| crystal | space group | system | functional | remark | ⁶⁹Ga A-tensor eigenvalue of least magnitude [MHz] | ⁶⁹Ga A-tensor eigenvalue of intermediate magnitude [MHz] | principal value of A(⁶⁹Ga) with the greatest magnitude [MHz] |
|---|---|---|---|---|---|---|---|
| wurtzite GaN | - | F substituting for N complexed with F substituting for N, charge +1, spin 1/2, about C1 symmetry, nucleus: Ga with 3 N at 1.97 to 1.99 Å and 1 Ga at 2.51 Å, 3.13 Å from the atom with the most spin | HSE06 hybrid DFT | this charge is never the stable one; the isotropic part lacks core polarization | 54.0 | 64.9 | 123 |
| β-Ga₂O₃ | - | Li substituting for Ga complexed with F substituting for O, charge +2, spin 3/2, on the Ga site with 4 O at a mean 1.84 Å and the O site with 4 Ga at a mean 2.01 Å, about Cs symmetry, nucleus: Ga with 4 O at 1.82 to 1.89 Å, 3.55 Å from the atom with the most spin, mean of 2 alike | HSE06 hybrid DFT | the ground state is unsure; the isotropic part lacks core polarization | -24.9 | -25.9 | -26.4 |
| ZB GaAs | - | Pt substituting for Ga, charge 0, spin 3/2, about Td symmetry, nucleus: Ga with 4 As at 2.45 Å, 6.94 Å from the atom with the most spin, mean of 12 alike | HSE06 hybrid DFT | the ground state is unsure; the isotropic part lacks core polarization | -2.35 | -2.47 | -2.58 |
| 3C-GaP | - | interstitial H atom complexed with a Ga-site vacancy, charge 0, spin 1, about C3v symmetry, nucleus: Ga with 4 P at 2.36 to 2.38 Å, 2.36 Å from the atom with the most spin, mean of 6 alike | HSE06 hybrid DFT | rough, as it's sensitive to the k-mesh; the isotropic part lacks core polarization | -7.65 | -16.4 | -17.8 |
| α-Al₂O₃ | R3̄c, no. 167 | Y substituting for Al complexed with Ga substituting for Al, charge -1, spin 1/2, about C1 symmetry, nucleus: Ga with 4 O at 1.88 to 2.23 Å, part of the defect and with the most spin | HSE06 hybrid DFT | this charge is never the stable one; the isotropic part lacks core polarization | 7148 | 7151 | 7265 |